## interstitial H near the interface of HfO2/SiO2 on Si(001), depth 0.7 Å in Si at interface 1 (top (001) Si face against SiO2), bonded to 2 Si in charge state +1 and to 1 Si in charge state -1
HSE results
remark: one site in one model; shallow levels aren't counted
charge state of lowest formation energy with EF at the silicon valence band edge: 1 e
most stable charge state for a Fermi level at the Si conduction-band edge: -1 e

## H_i close to the Si(110)–SiO2 boundary, 0.1 Å deep in the Si from interface 2, bonds to 2 Si at charge +1 vs. 1 Si at charge -1
TASK results
remark: one site in one model; shallow levels aren't counted; its depth differs with its charge
charge state of lowest formation energy with EF at the silicon valence band edge: 1 e
most stable charge state for a Fermi level at the Si conduction-band edge: -1 e

## regular Si-Si bond with added 2 H near the interface of Si4O5N2 on Si(001), z = 1.0 Å into Si, with z = 0 at interface 1
HSE results
remark: one site in one model; shallow levels aren't counted
charge state of lowest formation energy with EF at the silicon valence band edge: 2 e
most stable charge state for a Fermi level at the Si conduction-band edge: 0.00 e

## a Si vacancy with added 2 H near the interface of Si3N4 on Si(001), 3.8 Å into the Si from interface 1
TASK results
remark: one site in one model; shallow levels aren't counted
charge state of lowest formation energy with EF at the silicon valence band edge: 1 e
most stable charge state for a Fermi level at the Si conduction-band edge: -1 e

## O vacancy close to the Si(001)/HfO2 interface, interface 1: HfO2/top Si(001) face, depth into amorphous HfO2: 6.5 Å, site coordination: 3 Hf
r²SCAN results
remark: one site in one model; shallow levels aren't counted; a lower structure may be missing
charge state of lowest formation energy with EF at the silicon valence band edge: 2 e
most stable charge state for a Fermi level at the Si conduction-band edge: 1 e

## interstitial H near the interface of Hf0.5Zr0.5O2/SiO2 on Si(001), depth 6.5 Å in Si at interface 1 (top (001) Si face against SiO2), bonded to 2 Si in charge state +1 and to 1 Si in charge state -1
HSE results
remark: one site in one model; shallow levels aren't counted; its depth differs with its charge
charge state of lowest formation energy with EF at the silicon valence band edge: 1 e
most stable charge state for a Fermi level at the Si conduction-band edge: -1 e